First-principles data

At the CCSD(T)//ωB97X-D3(BJ) level, dissociative electron attachment to gas-phase CHFI2 yielding CFI2⁻ + H (remark: not checked against measurements) shows a 0 K thermochemical threshold energy of 1.49 eV.
According to B2GP-PLYP-D3(BJ)//ωB97X-D3(BJ), dissociative electron attachment to gas-phase HNiPr2 yielding H⁻ and (CH3)2CHNHCH(CH2)CH3 (parent molecule: diisopropylamine) (remark: not checked against measurements) has a 0 K thermochemical threshold energy of 3.71 eV.
According to CCSD(T)//ωB97X-D3(BJ), the gas-phase dissociative ionization e⁻ + iPrOH → CH3CHOH⁺ + CH3 + 2 e⁻ (parent molecule: isopropanol) has a 0 K thermochemical threshold energy of 10.39 eV.
At the r2SCAN-D4//ωB97X-D3(BJ) level, dissociative electron attachment to gas-phase SiFClBr yielding Cl⁻ and SiFBr (remark: not checked against measurements) shows a 0 K thermochemical threshold energy of -0.48 eV.
At the ωB97M-V//ωB97X-D3(BJ) level, the gas-phase dissociative electron attachment e⁻ + Cu(nacnac)(CO) → Cu(CO) + nacnac⁻ (nacnac: N,N'-dimethyl-2,4-pentanediiminato) (remark: not checked against measurements) shows a 0 K thermochemical threshold energy of 2.69 eV.
At the ωB97M-V//ωB97X-D3(BJ) level, the gas-phase dissociative electron attachment e⁻ + InF3(C2H4) → InF2(C2H4)⁻ (as loosely held pieces) + F (remark: not checked against measurements) shows a 0 K thermochemical threshold energy of 1.70 eV.
At the PBE0-D3(BJ)//ωB97X-D3(BJ) level, the gas-phase dissociative ionization e⁻ + Si(O)Me2 → Si(O)Me⁺ + CH3 + 2 e⁻ (remark: not checked against measurements) shows a 0 K thermochemical threshold energy of 11.78 eV.
At the r2SCAN-D4//ωB97X-D3(BJ) level, the gas-phase dissociative ionization e⁻ + SnMeCl → SnMe + Cl⁺ + 2 e⁻ (remark: not checked against measurements) shows a 0 K thermochemical threshold energy of 17.05 eV.
According to B2GP-PLYP-D3(BJ)//ωB97X-D3(BJ), the gas-phase dissociative ionization e⁻ + Ru(EtCp)Et(CO) → Ru(EtCp)(CO) + C2H5⁺ + 2 e⁻ (remark: not checked against measurements) has a 0 K thermochemical threshold energy of 11.25 eV.
At the r2SCAN-D4//ωB97X-D3(BJ) level, the gas-phase dissociative electron attachment e⁻ + SiCl2(OiPr) → SiCl(OiPr)⁻ + Cl (remark: not checked against measurements) shows a 0 K thermochemical threshold energy of 2.42 eV.
According to r2SCAN-D4//ωB97X-D3(BJ), the gas-phase DEA channel RhO(OH) + e⁻ → RhO⁻ + OH (remark: not checked against measurements) has a 0 K thermochemical threshold energy of 1.75 eV.
At the r2SCAN-D4//ωB97X-D3(BJ) level, the gas-phase dissociative electron attachment e⁻ + Rh(acac)2 → Rh(acac)⁻ + acac (acac: acetylacetonato) (remark: not checked against measurements; a ground state's spin is unsure) shows a 0 K thermochemical threshold energy of 3.48 eV.
According to ωB97M-V//ωB97X-D3(BJ), electron ionization of gaseous BeBr with loss of a neutral bromine atom to leave Be⁺ + 2e⁻ (remark: not checked against measurements) has a 0 K thermochemical threshold energy of 12.05 eV.
At the B2GP-PLYP-D3(BJ)//ωB97X-D3(BJ) level, the gas-phase dissociative ionization e⁻ + AuMe(C2H4) → AuMe + C2H4⁺ + 2 e⁻ (remark: not checked against measurements) shows a 0 K thermochemical threshold energy of 11.50 eV.
According to PBE0-D3(BJ)//ωB97X-D3(BJ), the gas-phase ion-pair formation e⁻ + InMe(Me-amd) → In(Me-amd)⁺ + CH3⁻ + e⁻ (Me-amd: N,N'-dimethylacetamidinato) (remark: not checked against measurements) has a 0 K thermochemical threshold energy of 7.87 eV.
At the ωB97M-V//ωB97X-D3(BJ) level, the gas-phase dissociative electron attachment e⁻ + SeMe(NCO) → Se(NCO) + CH3⁻ (remark: not checked against measurements) shows a 0 K thermochemical threshold energy of 2.52 eV.